Simulation summary

Crystal & System & Functional & Mixing enthalpy ΔH$_{mix}$ with respect to BiSb$_{3}$Se$_{4}$Te$_{2}$ and BiSb$_{3}$S$_{4}$Te$_{2}$ in the same 2D structure [meV atom⁻¹] \\
\hline
BiSb$_{3}$Se$_{2}$S$_{2}$Te$_{2}$ & 2D form & DFT (PBE) & 4.901 \\